Calculated properties

triclinic MgGaAlS3Te in P1 | PET-OMAD-S+D3(BJ) (machine-learned potential) | arithmetic mean of the Voigt and Reuss shear moduli: 20.15 GPa | Young's modulus (Voigt–Reuss–Hill average): 52.02 GPa | highest Gamma-point phonon wavenumber of the calculated cell: 434.3 cm-1 | Poisson's ratio from the Hill-averaged bulk and shear moduli: 0.291 | polycrystalline longitudinal sound velocity: 4.386 km s⁻¹ | vt (polycrystal): 2.381 km s⁻¹
Ga5AlP3N3 in P3m1 | PBEsol | arithmetic mean of the Voigt and Reuss shear moduli: 55.98 GPa | Young's modulus (Voigt–Reuss–Hill average): 143.8 GPa | stiffness matrix element C11: 183.0 GPa | stiffness matrix element C12: 70.04 GPa | stiffness matrix element C13: 62.64 GPa | stiffness matrix element C33: 250.2 GPa
trigonal Hg8Se3Te5 in P3m1 | PBEsol | arithmetic mean of the Voigt and Reuss shear moduli: 13.25 GPa | Young's modulus (Voigt–Reuss–Hill average): 36.15 GPa | stiffness matrix element C11: 62.62 GPa | stiffness matrix element C12: 38.60 GPa | stiffness matrix element C13: 30.26 GPa | stiffness matrix element C33: 75.13 GPa
monoclinic NaTaOCl4 in C2 | MACE-MPA-0+D3(BJ) (machine-learned potential) | arithmetic mean of the Voigt and Reuss shear moduli: 11.89 GPa | Young's modulus (Voigt–Reuss–Hill average): 30.69 GPa | Poisson's ratio from the Hill-averaged bulk and shear moduli: 0.291
rhombohedral AgSbF6 in R-3 | PBEsol | arithmetic mean of the Voigt and Reuss shear moduli: 4.26 GPa | Young's modulus (Voigt–Reuss–Hill average): 9.72 GPa | stiffness matrix element C11: 9.20 GPa | stiffness matrix element C12: -1.66 GPa | stiffness matrix element C13: 5.42 GPa
LaHfSbO6 in P312 | PBEsol | arithmetic mean of the Voigt and Reuss shear moduli: 54.72 GPa | Young's modulus (Voigt–Reuss–Hill average): 144.7 GPa | stiffness matrix element C11: 252.4 GPa | stiffness matrix element C12: 127.3 GPa | stiffness matrix element C13: 94.25 GPa
orthorhombic Ta2MoSi6 (tantalum molybdenum silicide) in C222 | PET-OMAD-S (machine-learned potential) | arithmetic mean of the Voigt and Reuss shear moduli: 125.4 GPa | Young's modulus (Voigt–Reuss–Hill average): 306.6 GPa | Poisson's ratio from the Hill-averaged bulk and shear moduli: 0.223 | polycrystalline longitudinal sound velocity: 6.515 km s⁻¹ | vt (polycrystal): 3.892 km s⁻¹ | elastic Debye temperature θD: 532.6 K
Ag2GeSeTe2 in Cmc21 | PET-MAD-S 1.6 (machine-learned potential) | arithmetic mean of the Voigt and Reuss shear moduli: 10.06 GPa | Young's modulus (Voigt–Reuss–Hill average): 27.99 GPa | Poisson's ratio from the Hill-averaged bulk and shear moduli: 0.392 | polycrystalline longitudinal sound velocity: 3.107 km s⁻¹ | vt (polycrystal): 1.311 km s⁻¹ | elastic Debye temperature θD: 142.9 K
orthorhombic intermetallic AgAl3 in Cmcm | PET-OMAD-S (machine-learned potential) | arithmetic mean of the Voigt and Reuss shear moduli: 30.71 GPa | Young's modulus (Voigt–Reuss–Hill average): 82.62 GPa | Poisson's ratio from the Hill-averaged bulk and shear moduli: 0.345 | polycrystalline longitudinal sound velocity: 5.190 km s⁻¹ | vt (polycrystal): 2.523 km s⁻¹ | elastic Debye temperature θD: 333.2 K
orthorhombic HfTaB4 (hafnium tantalum boride) in Immm | MACE-MPA-0 (machine-learned potential) | arithmetic mean of the Voigt and Reuss shear moduli: 236.8 GPa | Young's modulus (Voigt–Reuss–Hill average): 553.8 GPa | Poisson's ratio from the Hill-averaged bulk and shear moduli: 0.170 | polycrystalline longitudinal sound velocity: 7.163 km s⁻¹ | vt (polycrystal): 4.518 km s⁻¹ | elastic Debye temperature θD: 696.3 K
monoclinic Ca2Cd3ZnO6 (calcium cadmium zinc oxide) in C2 | r²SCAN | arithmetic mean of the Voigt and Reuss shear moduli: 15.70 GPa | Young's modulus (Voigt–Reuss–Hill average): 44.28 GPa | Poisson's ratio from the Hill-averaged bulk and shear moduli: 0.410 | polycrystalline longitudinal sound velocity: 4.989 km s⁻¹ | vt (polycrystal): 1.949 km s⁻¹
orthorhombic Ag2PbSe2Te in Cmc21 | PET-OMat-S (machine-learned potential) | arithmetic mean of the Voigt and Reuss shear moduli: 9.08 GPa | Young's modulus (Voigt–Reuss–Hill average): 25.25 GPa | Poisson's ratio from the Hill-averaged bulk and shear moduli: 0.391 | polycrystalline longitudinal sound velocity: 2.852 km s⁻¹ | vt (polycrystal): 1.208 km s⁻¹ | elastic Debye temperature θD: 128.7 K
InGa3S4 in Pm | PBEsol | arithmetic mean of the Voigt and Reuss shear moduli: 24.66 GPa | Young's modulus (Voigt–Reuss–Hill average): 59.03 GPa | highest Gamma-point phonon wavenumber of the calculated cell: 373.1 cm-1 | enthalpy of mixing ΔH_mix from the Pnnm end members InS and GaS: 9.734 meV atom⁻¹ | Poisson's ratio from the Hill-averaged bulk and shear moduli: 0.197 | polycrystalline longitudinal sound velocity: 3.800 km s⁻¹
Cd2HgSeTe2 in Imm2 | LDA | arithmetic mean of the Voigt and Reuss shear moduli: 15.15 GPa | Young's modulus (Voigt–Reuss–Hill average): 41.27 GPa | Poisson's ratio from the Hill-averaged bulk and shear moduli: 0.362 | polycrystalline longitudinal sound velocity: 3.214 km s⁻¹ | vt (polycrystal): 1.494 km s⁻¹ | elastic Debye temperature θD: 159.5 K
tetragonal intermetallic CrFeIr2 in I-4m2 | PET-OMat-S (machine-learned potential) | arithmetic mean of the Voigt and Reuss shear moduli: 173.9 GPa | Young's modulus (Voigt–Reuss–Hill average): 421.3 GPa | stiffness matrix element C11: 413.5 GPa | stiffness matrix element C12: 196.5 GPa | stiffness matrix element C13: 152.3 GPa | stiffness matrix element C33: 371.8 GPa
tetragonal ZnIn2SnN4 (zinc indium tin nitride) in I-4 | MACE-MPA-0+D3(BJ) (machine-learned potential) | arithmetic mean of the Voigt and Reuss shear moduli: 54.76 GPa | Young's modulus (Voigt–Reuss–Hill average): 145.2 GPa | stiffness matrix element C11: 178.9 GPa | stiffness matrix element C12: 120.5 GPa | stiffness matrix element C13: 118.4 GPa | stiffness matrix element C33: 179.3 GPa
RhCu in P4mm | PET-OMat-S (machine-learned potential) | arithmetic mean of the Voigt and Reuss shear moduli: 77.86 GPa | Young's modulus (Voigt–Reuss–Hill average): 204.5 GPa | stiffness matrix element C11: 289.6 GPa | stiffness matrix element C12: 124.6 GPa | stiffness matrix element C13: 152.7 GPa | stiffness matrix element C33: 213.2 GPa
rhombohedral NiGaF6 (nickel gallium fluoride) in R-3 | CHGNet 0.3.0 (machine-learned potential) | arithmetic mean of the Voigt and Reuss shear moduli: 26.33 GPa | Young's modulus (Voigt–Reuss–Hill average): 64.96 GPa | stiffness matrix element C11: 67.62 GPa | stiffness matrix element C12: 11.57 GPa | stiffness matrix element C13: 35.78 GPa | stiffness matrix element C33: 76.88 GPa
tetragonal NaZn2AlS4 (sodium zinc aluminum sulfide) in I-42m | MACE-MPA-0 (machine-learned potential) | arithmetic mean of the Voigt and Reuss shear moduli: 20.28 GPa | Young's modulus (Voigt–Reuss–Hill average): 54.41 GPa | stiffness matrix element C11: 81.26 GPa | stiffness matrix element C12: 47.71 GPa | stiffness matrix element C13: 50.00 GPa | stiffness matrix element C33: 62.02 GPa
monoclinic Cd2SO in Cm | PBEsol | arithmetic mean of the Voigt and Reuss shear moduli: 12.44 GPa | Young's modulus (Voigt–Reuss–Hill average): 34.40 GPa | highest Gamma-point phonon wavenumber of the calculated cell: 406.6 cm-1 | enthalpy of mixing ΔH_mix from the P63mc end members CdS and CdO: 56.10 meV atom⁻¹ | Poisson's ratio from the Hill-averaged bulk and shear moduli: 0.383 | polycrystalline longitudinal sound velocity: 3.386 km s⁻¹
orthorhombic intermetallic La2Co5PtAl4 in Cmmm | PET-OMat-S (machine-learned potential) | arithmetic mean of the Voigt and Reuss shear moduli: 62.71 GPa | Young's modulus (Voigt–Reuss–Hill average): 160.5 GPa | highest Gamma-point phonon wavenumber of the calculated cell: 398.1 cm-1 | Poisson's ratio from the Hill-averaged bulk and shear moduli: 0.279 | polycrystalline longitudinal sound velocity: 5.212 km s⁻¹ | vt (polycrystal): 2.884 km s⁻¹
tetragonal intermetallic TaZr2Mo5 in I4/mmm | PET-OMAD-S (machine-learned potential) | arithmetic mean of the Voigt and Reuss shear moduli: 45.89 GPa | Young's modulus (Voigt–Reuss–Hill average): 126.7 GPa | stiffness matrix element C11: 238.5 GPa | stiffness matrix element C12: 177.8 GPa | stiffness matrix element C13: 125.2 GPa | stiffness matrix element C33: 258.7 GPa
orthorhombic SrCaHgF6 (strontium calcium mercury fluoride) in Imm2 | LDA | arithmetic mean of the Voigt and Reuss shear moduli: 34.05 GPa | Young's modulus (Voigt–Reuss–Hill average): 91.79 GPa | highest Gamma-point phonon wavenumber of the calculated cell: 378.0 cm-1 | Poisson's ratio from the Hill-averaged bulk and shear moduli: 0.348 | polycrystalline longitudinal sound velocity: 4.983 km s⁻¹ | vt (polycrystal): 2.405 km s⁻¹
tetragonal MgLuNS in P4/mmm | PET-OMat-S+D3(BJ) (machine-learned potential) | arithmetic mean of the Voigt and Reuss shear moduli: 87.75 GPa | Young's modulus (Voigt–Reuss–Hill average): 213.0 GPa | stiffness matrix element C11: 289.1 GPa | stiffness matrix element C12: 75.40 GPa | stiffness matrix element C13: 43.78 GPa | stiffness matrix element C33: 225.4 GPa
tetragonal Pb4CdTe5 (lead cadmium telluride) in I4/mmm | GFN1-xTB (tight binding) | arithmetic mean of the Voigt and Reuss shear moduli: 32.83 GPa | Young's modulus (Voigt–Reuss–Hill average): 86.65 GPa | stiffness matrix element C11: 137.2 GPa | stiffness matrix element C12: 115.0 GPa | stiffness matrix element C13: 17.86 GPa | stiffness matrix element C33: 156.8 GPa
trigonal GaAl2As2Sb in P3m1 | PET-MAD-S 1.6 (machine-learned potential) | arithmetic mean of the Voigt and Reuss shear moduli: 35.04 GPa | Young's modulus (Voigt–Reuss–Hill average): 87.95 GPa | stiffness matrix element C11: 110.0 GPa | stiffness matrix element C12: 35.92 GPa | stiffness matrix element C13: 30.54 GPa | stiffness matrix element C33: 124.7 GPa
monoclinic GaAl3As2BiSb in Cm | PBEsol | arithmetic mean of the Voigt and Reuss shear moduli: 30.94 GPa | Young's modulus (Voigt–Reuss–Hill average): 78.61 GPa | highest Gamma-point phonon wavenumber of the calculated cell: 345.9 cm-1 | enthalpy of mixing ΔH_mix from the Cm end members GaAl3As2Sb2 and GaAl3As2Bi2: 2.372 meV atom⁻¹ | Poisson's ratio from the Hill-averaged bulk and shear moduli: 0.270 | polycrystalline longitudinal sound velocity: 4.450 km s⁻¹
orthorhombic Al6P5As in Pmm2 | GFN1-xTB (tight binding) | arithmetic mean of the Voigt and Reuss shear moduli: 36.30 GPa | Young's modulus (Voigt–Reuss–Hill average): 92.79 GPa | Poisson's ratio from the Hill-averaged bulk and shear moduli: 0.278 | hardness (Vickers, empirical estimate): 5.481 GPa | polycrystalline longitudinal sound velocity: 6.837 km s⁻¹ | vt (polycrystal): 3.790 km s⁻¹
TiPt2 in Cmcm | MACE-MPA-0 (machine-learned potential) | arithmetic mean of the Voigt and Reuss shear moduli: 63.17 GPa | Young's modulus (Voigt–Reuss–Hill average): 171.2 GPa | Poisson's ratio from the Hill-averaged bulk and shear moduli: 0.355 | polycrystalline longitudinal sound velocity: 4.252 km s⁻¹ | vt (polycrystal): 2.015 km s⁻¹ | elastic Debye temperature θD: 270.2 K
Ni2AuZn3 in P4/mmm | MACE-MPA-0 (machine-learned potential) (remark: doubtful: it relaxed to a cell whose proportions differ from the given one's by over 8%) | arithmetic mean of the Voigt and Reuss shear moduli: 34.85 GPa | Young's modulus (Voigt–Reuss–Hill average): 95.81 GPa | stiffness matrix element C11: 158.9 GPa | stiffness matrix element C12: 99.80 GPa | stiffness matrix element C13: 122.2 GPa | stiffness matrix element C33: 138.1 GPa
tetragonal intermetallic CoMn3Ni4 in P4/mmm | MACE-MPA-0 (machine-learned potential) (remark: not the ground state) | arithmetic mean of the Voigt and Reuss shear moduli: 85.80 GPa | Young's modulus (Voigt–Reuss–Hill average): 211.7 GPa | stiffness matrix element C11: 238.6 GPa | stiffness matrix element C12: 7.27 GPa | stiffness matrix element C13: 128.2 GPa | stiffness matrix element C33: 273.8 GPa
Sc2HfPt3 in Immm | SevenNet-l3i5 (machine-learned potential) | arithmetic mean of the Voigt and Reuss shear moduli: 28.02 GPa | Young's modulus (Voigt–Reuss–Hill average): 79.09 GPa | Poisson's ratio from the Hill-averaged bulk and shear moduli: 0.411 | polycrystalline longitudinal sound velocity: 3.873 km s⁻¹ | vt (polycrystal): 1.503 km s⁻¹ | elastic Debye temperature θD: 190.0 K